First-principles data

Ba2Te3 (I41/amd, tetragonal) was studied in r2SCAN+rVV10, where its bare conduction-electron plasma energy E_p equals 3.12 eV, its minimum unscreened plasma energy over polarizations equals 0.66 eV, its position of the lowest plasmon resonance equals 1.98 eV, its energy width of the transparent range above the plasmon equals 1.04 eV, its solar energy absorption of an opaque layer equals 58 % and its VLT (10 nm film) equals 92 %. Within r²SCAN, HfRhAl5 (P4/mmm, tetragonal) is found to have a bare conduction-electron plasma energy E_p of 5.38 eV, a minimum unscreened plasma energy over polarizations of 4.23 eV, a position of the lowest plasmon resonance of 16.91 eV, a solar energy absorption of an opaque layer of 44 %, a VLT (10 nm film) of 24 % and a width of the hyperbolic frequency range of 0.00 eV. Within r²SCAN, Hf2ZrNiIr2Al3 (Amm2, orthorhombic) is found to have a bare conduction-electron plasma energy E_p of 3.70 eV, a minimum unscreened plasma energy over polarizations of 1.82 eV, a position of the lowest plasmon resonance of 17.35 eV, a solar energy absorption of an opaque layer of 43 %, a VLT (10 nm film) of 19 % and a width of the hyperbolic frequency range of 0.00 eV. Rh2GeAs (Pmn21, orthorhombic) was studied in r²SCAN, where its bare conduction-electron plasma energy E_p equals 3.58 eV, its minimum unscreened plasma energy over polarizations equals 2.43 eV, its position of the lowest plasmon resonance equals 20.06 eV, its solar energy absorption of an opaque layer equals 50 %, its VLT (10 nm film) equals 21 % and its width of the hyperbolic frequency range equals 0.13 eV. VMo (Cmmm) was studied in r²SCAN, where its bare conduction-electron plasma energy E_p equals 7.37 eV, its minimum unscreened plasma energy over polarizations equals 6.93 eV, its position of the lowest plasmon resonance equals 10.93 eV, its quasi-static Q_LSPR (−ε_1/ε_2) at 633 nm equals 0.11, its solar energy absorption of an opaque layer equals 34 % and its VLT (10 nm film) equals 15 %. Within r²SCAN, CaMg2Ni (Cmcm) is found to have a bare conduction-electron plasma energy E_p of 4.87 eV, a minimum unscreened plasma energy over polarizations of 4.11 eV, a position of the lowest plasmon resonance of 10.51 eV, a quasi-static Q_LSPR (−ε_1/ε_2) at 633 nm of 0.66, a solar energy absorption of an opaque layer of 29 % and a VLT (10 nm film) of 29 %. ScPd3Au3 (R-3, rhombohedral) was studied in r²SCAN, where its bare conduction-electron plasma energy E_p equals 3.71 eV, its quasi-static Q_LSPR (−ε_1/ε_2) at 633 nm equals 0.07, its solar energy absorption of an opaque layer equals 40 %, its VLT (10 nm film) equals 22 %, its width of the hyperbolic frequency range equals 0.00 eV and its ⟨ε_2^inter⟩ (800–2500 nm) equals 37. Mg2RhAg (P4/mmm, tetragonal) was studied in r²SCAN, where its bare conduction-electron plasma energy E_p equals 6.08 eV, its minimum unscreened plasma energy over polarizations equals 5.51 eV, its quasi-static Q_LSPR (−ε_1/ε_2) at 633 nm equals 1.2, its solar energy absorption of an opaque layer equals 30 %, its VLT (10 nm film) equals 38 % and its ⟨ε_2^inter⟩ (800–2500 nm) equals 32. MgZn6Ga12 (R-3, rhombohedral) was studied in r²SCAN, where its bare conduction-electron plasma energy E_p equals 5.74 eV, its minimum unscreened plasma energy over polarizations equals 5.61 eV, its position of the lowest plasmon resonance equals 13.39 eV, its quasi-static Q_LSPR (−ε_1/ε_2) at 633 nm equals 1.5, its solar energy absorption of an opaque layer equals 16 % and its VLT (10 nm film) equals 12 %. Within r²SCAN, YRh5InAs2 (P4/mmm, tetragonal) is found to have a bare conduction-electron plasma energy E_p of 3.20 eV, a minimum unscreened plasma energy over polarizations of 2.79 eV, a position of the lowest plasmon resonance of 13.54 eV, a quasi-static Q_LSPR (−ε_1/ε_2) at 633 nm of 0.28, a solar energy absorption of an opaque layer of 38 % and a VLT (10 nm film) of 21 %. Within r²SCAN, PtIn5 (I4/mcm, tetragonal) is found to have a bare conduction-electron plasma energy E_p of 4.37 eV, a minimum unscreened plasma energy over polarizations of 3.32 eV, a position of the lowest plasmon resonance of 12.39 eV, a quasi-static Q_LSPR (−ε_1/ε_2) at 633 nm of 0.52, a solar energy absorption of an opaque layer of 28 % and a VLT (10 nm film) of 11 %. Within r²SCAN, Nb2Rh4Zn3 (C2/m, monoclinic) is found to have a bare conduction-electron plasma energy E_p of 3.71 eV, a minimum unscreened plasma energy over polarizations of 2.65 eV, a position of the lowest plasmon resonance of 13.97 eV, a solar energy absorption of an opaque layer of 42 %, a VLT (10 nm film) of 16 % and a width of the hyperbolic frequency range of 0.00 eV. Within r²SCAN, ScZrNi (Pnma, orthorhombic) is found to have a bare conduction-electron plasma energy E_p of 2.59 eV, a minimum unscreened plasma energy over polarizations of 2.19 eV, a position of the lowest plasmon resonance of 14.57 eV, a solar energy absorption of an opaque layer of 48 %, a VLT (10 nm film) of 26 % and a width of the hyperbolic frequency range of 0.00 eV. Within r²SCAN, La3Pt4Ge2 (C2/m, monoclinic) is found to have a bare conduction-electron plasma energy E_p of 2.92 eV, a minimum unscreened plasma energy over polarizations of 2.22 eV, a position of the lowest plasmon resonance of 12.67 eV, a quasi-static Q_LSPR (−ε_1/ε_2) at 633 nm of 0.37, a solar energy absorption of an opaque layer of 44 % and a VLT (10 nm film) of 40 %. Within r²SCAN, CaLaIrCu (Amm2, orthorhombic) is found to have a bare conduction-electron plasma energy E_p of 3.67 eV, a minimum unscreened plasma energy over polarizations of 3.47 eV, a position of the lowest plasmon resonance of 10.57 eV, a solar energy absorption of an opaque layer of 46 %, a VLT (10 nm film) of 25 % and a width of the hyperbolic frequency range of 0.00 eV. Within r²SCAN, LaNiIr2 (R-3m, rhombohedral) is found to have a bare conduction-electron plasma energy E_p of 2.88 eV, a minimum unscreened plasma energy over polarizations of 2.55 eV, a position of the lowest plasmon resonance of 13.15 eV, a quasi-static Q_LSPR (−ε_1/ε_2) at 633 nm of 0.29, a solar energy absorption of an opaque layer of 35 % and a VLT (10 nm film) of 17 %. Y3PtO (Cmcm, orthorhombic) was studied in r²SCAN, where its bare conduction-electron plasma energy E_p equals 2.48 eV, its minimum unscreened plasma energy over polarizations equals 1.44 eV, its position of the lowest plasmon resonance equals 12.72 eV, its quasi-static Q_LSPR (−ε_1/ε_2) at 633 nm equals 0.13, its solar energy absorption of an opaque layer equals 49 % and its VLT (10 nm film) equals 39 %. Y6CN2S2 (C2/m, monoclinic) was studied in r²SCAN, where its bare conduction-electron plasma energy E_p equals 3.13 eV, its minimum unscreened plasma energy over polarizations equals 2.69 eV, its position of the lowest plasmon resonance equals 14.46 eV, its solar energy absorption of an opaque layer equals 62 %, its VLT (10 nm film) equals 53 % and its width of the hyperbolic frequency range equals 0.00 eV. ScRu2Ge (P4/mmm, tetragonal) was studied in r²SCAN, where its bare conduction-electron plasma energy E_p equals 5.15 eV, its minimum unscreened plasma energy over polarizations equals 5.01 eV, its position of the lowest plasmon resonance equals 17.99 eV, its solar energy absorption of an opaque layer equals 50 %, its VLT (10 nm film) equals 28 % and its width of the hyperbolic frequency range equals 0.00 eV. LaNiSiH (P4/nmm, tetragonal) was studied in r²SCAN, where its bare conduction-electron plasma energy E_p equals 4.26 eV, its minimum unscreened plasma energy over polarizations equals 2.99 eV, its position of the lowest plasmon resonance equals 14.51 eV, its solar energy absorption of an opaque layer equals 52 %, its VLT (10 nm film) equals 35 % and its width of the hyperbolic frequency range equals 0.00 eV. Sc3Te4 (Cmmm, orthorhombic) was studied in r2SCAN+rVV10, where its bare conduction-electron plasma energy E_p equals 3.11 eV, its minimum unscreened plasma energy over polarizations equals 2.95 eV, its position of the lowest plasmon resonance equals 0.89 eV, its energy width of the transparent range above the plasmon equals 0.00 eV, its solar energy absorption of an opaque layer equals 66 % and its VLT (10 nm film) equals 40 %. Cu5Au (Cm, monoclinic) was studied in r²SCAN, where its bare conduction-electron plasma energy E_p equals 7.67 eV, its minimum unscreened plasma energy over polarizations equals 7.10 eV, its quasi-static Q_LSPR (−ε_1/ε_2) at 633 nm equals 0.94, its solar energy absorption of an opaque layer equals 23 %, its VLT (10 nm film) equals 33 % and its width of the hyperbolic frequency range equals 0.00 eV. Within r²SCAN, DyPdGa2 (Cmcm, orthorhombic) is found to have a bare conduction-electron plasma energy E_p of 4.40 eV, a minimum unscreened plasma energy over polarizations of 4.29 eV, a position of the lowest plasmon resonance of 14.12 eV, a quasi-static Q_LSPR (−ε_1/ε_2) at 633 nm of 0.08, a solar energy absorption of an opaque layer of 43 % and a VLT (10 nm film) of 27 %. Y2RuPt3Al4 (P-4m2) was studied in r²SCAN, where its bare conduction-electron plasma energy E_p equals 4.22 eV, its minimum unscreened plasma energy over polarizations equals 3.47 eV, its position of the lowest plasmon resonance equals 16.91 eV, its quasi-static Q_LSPR (−ε_1/ε_2) at 633 nm equals 0.18, its solar energy absorption of an opaque layer equals 40 % and its VLT (10 nm film) equals 27 %.